Ru2Si in No. 62, suspended (010)-oriented film, 0.2 nm in thickness,, 1 atomic layer by RPBE on rescaled r2SCAN geometries => maximum magnetic moment per atomic site 1.58 Bohr magnetons, lowest signed atom-resolved magnetic moment (positive along the largest moment) -0.08 Bohr magnetons, signed sum of atomic magnetic moments in the 6-atom cell 6.08 Bohr magnetons
amorphous phase of In-Ga-Zn-O with 1:3:2 cation stoichiometry, hydroxyl's O at interstitial H (charge +1) by LAK on r2SCAN geometries (remark: such values missed their lab check; a learned potential made the glass; some sites include a lasting rearrangement of the glass) => average magnitude of C_Q = e²qQ/h for ¹⁷O across 35 sites 5.88 MHz, min abs(C_Q) of ¹⁷O over 35 sites 3.07 MHz, 35-site maximum of the magnitude of C_Q = eQV_zz/h for O-17 8.39 MHz, spread (1 s.d.) in the absolute value of the nuclear quadrupole coupling constant C_Q of ¹⁷O among 35 sites 1.14 MHz, average absolute quadrupolar coupling constant C_Q of O-17, 3 sites bonded to 2 Ga 6.59 MHz, site-averaged magnitude of C_Q for ¹⁷O coordinated to 1 Ga and 1 Zn (5 sites) 6.50 MHz